La6As5Se [C2/m] / r2SCAN+rVV10 / resistivity times mean free path along worst axis: 43.4 ×10⁻¹⁶ Ω m²
PdTi3S6 [R-3] / DFT-r2SCAN / resistivity times mean free path along worst axis: 60.5 ×10⁻¹⁶ Ω m²
ScNi2Ge [Cmcm] / DFT-r2SCAN / resistivity times mean free path along worst axis: 34.1 ×10⁻¹⁶ Ω m²
YAu3Ga2 [C2/m] / DFT-r2SCAN / resistivity times mean free path along worst axis: 30.3 ×10⁻¹⁶ Ω m²
YHfRu2 [P4/mmm] / DFT-r2SCAN / resistivity times mean free path along worst axis: 12.3 ×10⁻¹⁶ Ω m²
Ba2PdAu4Ga3 [P-4m2] / DFT-r2SCAN / resistivity times mean free path along worst axis: 30.1 ×10⁻¹⁶ Ω m²
Na3AmSb2 [P-3m1] / r2SCAN+rVV10 / resistivity times mean free path along worst axis: 216 ×10⁻¹⁶ Ω m²
Rh2HfSi [Cmcm] / DFT-r2SCAN / resistivity times mean free path along worst axis: 21.2 ×10⁻¹⁶ Ω m²
Ca2Ir12Si7 [P-6] / DFT-r2SCAN / resistivity times mean free path along worst axis: 125 ×10⁻¹⁶ Ω m²
Ti4Al2CO [P-3m1] / DFT-r2SCAN / resistivity times mean free path along worst axis: 87.8 ×10⁻¹⁶ Ω m²
ZrNi2P2 [P-3m1] / DFT-r2SCAN / resistivity times mean free path along worst axis: 15.1 ×10⁻¹⁶ Ω m²
Pd2AuZn9 [P4/mmm] / DFT-r2SCAN / resistivity times mean free path along worst axis: 9.49 ×10⁻¹⁶ Ω m²
Sr3PtZn3 [C2/m] / DFT-r2SCAN / resistivity times mean free path along worst axis: 38.5 ×10⁻¹⁶ Ω m²
Mo5Ge3 [I4/mcm] / DFT-r2SCAN / resistivity times mean free path along worst axis: 18.9 ×10⁻¹⁶ Ω m²
Mo2FeB2 [Immm] / DFT-r2SCAN / resistivity times mean free path along worst axis: 18.7 ×10⁻¹⁶ Ω m²
Sr3CaIr2O9 [P21/c] / DFT-r2SCAN / resistivity times mean free path along worst axis: 251 ×10⁻¹⁶ Ω m² / spin polarisation of current: -100 %